{"formula": "amorphous phase of In-Ga-Zn-O with 1:3:2 cation stoichiometry", "case": "O atom (bonded to 1 In, 2 Ga and 1 Zn; to 2 Ga and 1 Zn without the defect; 3.25 Å from the defect) at an O vacancy holding two H (charge 0; as two H on metals; the missing O was bonded to 2 In, 1 Ga and 1 Zn; nearest metals In at 1.6 Å, Ga at 1.8 Å, Zn at 2.7 Å, In at 3.3 Å and Ga at 3.8 Å)", "xc": "r2SCAN", "remark": "such values missed their lab check; a learned potential made the glass; the structure isn't a minimum in HSE06; includes a lasting rearrangement of the glass", "quadrupole coupling C_Q of ¹⁷O [MHz]": 3.16, "field-gradient asymmetry η": 0.59}
{"formula": "the reaction SiH2F* → SiHF* + H* on W(110)", "xc": "harmonic transition-state theory on r2SCAN+rVV10//rev-vdW-DF2", "remark": "the same calculation in rev-vdW-DF2 missed its lab check on barriers", "log10 of the backward rate constant in s⁻¹ (300 °C, per site at unit coverages)": 8.4}
{"formula": "reaction Ni(iPr-amd)2* → Ni(iPr-amd)* + iPr-amd* on Al/Ni-terminated NiAl(110) precovered with 0.6 iPr-amd per nm²", "case": "1.64 nm² cell, iPr-amd: N,N'-diisopropylacetamidinate", "xc": "harmonic transition-state theory on r2SCAN+rVV10//rev-vdW-DF2", "remark": "the same calculation in rev-vdW-DF2 missed its lab check on clean surfaces' barriers; the barrier may be far too high, as the top wasn't joined to the reactant; no saddle, as the path falls straight to the products; may be too fast, as any rise to the separated fragments isn't counted", "log10 of the forward rate constant in s⁻¹ (200 °C)": 9.2, "log10 of the forward rate constant in s⁻¹ (300 °C)": 9.1, "log10 of the forward rate constant in s⁻¹ (400 °C)": 9.0}
{"formula": "In-Zn-O in the amorphous phase (In:Zn at. ratio 1:3)", "case": "Zn atom (bonded to 4 O; 3.67 Å from the defect) at interstitial H (charge -1; as H on metal; nearest metals Zn at 1.8 Å, Zn at 1.9 Å, In at 2.1 Å, Zn at 2.9 Å and Zn at 3.0 Å)", "xc": "HSE06 on r2SCAN geometries", "remark": "such values missed their lab check; a learned potential made the glass; usually not the lowest form at this charge", "quadrupole coupling C_Q of ⁶⁷Zn [MHz]": 20.8}
{"formula": "amorphous InGaZnO4 of low density (5.24 g/cm³)", "case": "In atom (bonded to 5 O; 2.36 Å from the defect) at an O vacancy (charge +2; the missing O was bonded to 1 In and 2 Zn; nearest metals Zn at 2.2 Å, In at 2.4 Å, Zn at 3.0 Å, Ga at 3.1 Å and Ga at 3.2 Å)", "xc": "HSE06 on r2SCAN geometries", "remark": "such values missed their lab check, which had only other elements; a learned potential made the glass", "quadrupole coupling C_Q of ¹¹⁵In [MHz]": -331}
{"formula": "SiC", "sg": "#216", "case": "substitutional P on the C site at the (111) extrinsic stacking fault, net charge +1 e", "xc": "r2SCAN", "Bader charge of P (on the site nearest the fault plane) [e]": -2.18, "distance from P to its nearest atom (on the site nearest the fault plane) [Å]": 2.148, "Bader charge of P (far from the fault) [e]": -2.18, "distance from P to its nearest atom (far from the fault) [Å]": 2.143}
{"formula": "HfCuSiAs", "sg": "P4/nmm", "case": "r2SCAN structure", "xc": "r2SCAN + Boltzmann transport with a constant mean free path", "remark": "this method missed its lab check; a component's sign depends on the scattering that is assumed; the bands' parts of the mean Hall coefficient nearly cancel, so unequal scattering could change even its sign; so anisotropic that a polycrystal's value can lie far from the mean", "ordinary weak-field Hall coefficient at 295 K (negative if electron-like) (field along a) [×10⁻¹⁰ m³/C]": -9.24, "ordinary weak-field Hall coefficient at 295 K (negative if electron-like) (field along c) [×10⁻¹⁰ m³/C]": -0.433, "ordinary weak-field Hall coefficient at 295 K (negative if electron-like) (averaged over directions) [×10⁻¹⁰ m³/C]": -6.31}
{"formula": "Cl solute atom at a CSL interface of Cu(111) and Ti(0001)", "case": "Γ = 1/0.66 atoms/nm², 4:3 interface supercell, twisted by 30°, Ti lattice strained -0.6% and -0.6%", "xc": "r2SCAN", "remark": "not checked against measurements; an idealized interface, with no sites tried inside the Ti; a lower, rearranged form isn't counted", "segregation energy from a substitutional site in bulk Cu (negative if bound) (most stable site) [eV]": -1.34}